Computed values

melilite-type MnEu₂Si₂O₇ / DFT (r2SCAN) / calculated electronic band gap: 0.14 eV
Rh2Zn3Sn2 in P63/mmc, (10-13) surface / DFT (r2SCAN) / E_surf: 1.05 J/m^2